| compound | symmetry | case | method | remark | result |
|---|---|---|---|---|---|
| Ge₆Si₃C | R3m, No. 160 | +2.4% biaxial strain in the (0001) plane, other dimensions held | vdW-DF | - | electronic DOS in a window of about ±0.2 eV centered on the Fermi energy 0.062 states/eV per atom |
| ZrPdHg2 | P4/mmm | - | r2SCAN+SOC | - | electronic DOS in a window of about ±0.2 eV centered on the Fermi energy 0.873 states/eV per atom |
| Ru₇Pt | Fmm2, No. 42 | +2% uniaxial strain along [010], other dimensions held | DFT-PBEsol | - | electronic DOS in a window of about ±0.2 eV centered on the Fermi energy 0.899 states/eV per atom; strain-induced change in total energy 10.98 meV/atom; σ_uniaxial (tensile > 0) 12.76 GPa |
| Mn₂RuZnC | P4/mmm, No. 123 | - | SCAN | not the ground state | electronic DOS in a window of about ±0.2 eV centered on the Fermi energy 0.405 states/eV per atom; spin polarization around the Fermi energy -27.45 %; maximum local spin moment 3.386 μ_B |
| ε1-copper germanide | Pmmn, No. 59 | -1% biaxial strain in the (001) plane | DFT-r2SCAN | - | electronic DOS in a window of about ±0.2 eV centered on the Fermi energy 0.265 states/eV per atom; strain-induced change in total energy 1.982 meV/atom; mean biaxial stress (tension positive) -1.991 GPa |
| ZrTiSSe3 | Pm | - | vdW-DF2 | - | electronic DOS in a window of about ±0.2 eV centered on the Fermi energy 0.104 states/eV per atom |
| UCr₄C₄ | I4/m, No. 87 | - | optB88-vdW | - | electronic DOS in a window of about ±0.2 eV centered on the Fermi energy 1.021 states/eV per atom |
| CrNi6Pb | P4/mmm | - | AM05 | - | electronic DOS in a window of about ±0.2 eV centered on the Fermi energy 0.954 states/eV per atom; spin polarization around the Fermi energy 61.74 %; maximum local spin moment 1.523 μ_B |
| Ag₂SrO₂ | P3̄m1, No. 164 | - | DFT (LDA) | - | electronic DOS in a window of about ±0.2 eV centered on the Fermi energy 0.465 states/eV per atom |
| Ag2F3 | R-3c | started as R-3 | DFT-r2SCAN | - | electronic DOS in a window of about ±0.2 eV centered on the Fermi energy 0.422 states/eV per atom; energy difference ΔE with respect to the R3̄c phase 0.00 meV/atom |
| TaNi₇ | Fm3̄m, No. 225 | - | DFT-r2SCAN | - | electronic DOS in a window of about ±0.2 eV centered on the Fermi energy 0.858 states/eV per atom |
| VIr | Pm3̄m, No. 221 | - | DFT-PBEsol | - | electronic DOS in a window of about ±0.2 eV centered on the Fermi energy 1.503 states/eV per atom; average band velocity magnitude at EF 3.089 10⁵ m/s; spin polarization around the Fermi energy 36.83 %; maximum local spin moment 1.090 μ_B |